Formula  System  Method  Remark  Activation barrier from the adsorbed reactant [eV]  Reverse activation barrier from the separately adsorbed products [eV]  Energy of the transition state less that on the clean surface, both relative to the gas [eV]
the reaction CCHCHCHC(C)CHC* → CCHC(C)CHCHCC* + H* on Ru(0001) precovered with 3.9 CO per nm²  1.02 nm² cell  RPBE//rev-vdW-DF2  the barrier may be too high, as the path starts above the reactants' lowest state  1.66  1.08  0.82
dissociation of adsorbed N₂H₄ into 2 adsorbed NH₂ on Mo(110) at a F precoverage of 7.1 nm⁻²  1.12 nm² cell  rev-vdW-DF2  this method missed its lab check on clean surfaces' barriers; the layer rearranges into a higher form than its reference, and a lower one may exist  0.49  2.56  0.11